Calculated properties

HSEsol predicts that GaAl5PAs5 (space group P3m1) has a calculated bandgap of 2.04 eV.

HSE06 hybrid DFT predicts that EuMg2Ag (space group Cmcm) has a calculated bandgap of 0.00 eV.

HSE06 hybrid DFT gives Pb3SrTa2O9 (space group P63/m) a calculated bandgap of 3.66 eV.

WC predicts that In2Sc2Zr (space group I4/mmm) has a calculated bandgap of 0.00 eV.

PBEsol+D3(BJ) predicts that ordered AlP0.6Sb0.4 (space group R3m) (-1.5% biaxial strain parallel to (10-10)) has a calculated bandgap of 0.00 eV.

HSE06 hybrid DFT gives chalcopyrite CuBSe2 (+3% uniaxial deformation along [110]) a calculated bandgap of 2.28 eV.

WC predicts that Fe2CuAl3 (space group P4/mmm) (+1.5% uniaxial deformation along [110]) has a calculated bandgap of 0.00 eV.

DFT-LDA predicts that MgPt2Zn2Ga2 (space group R-3m) has a calculated bandgap of 0.00 eV.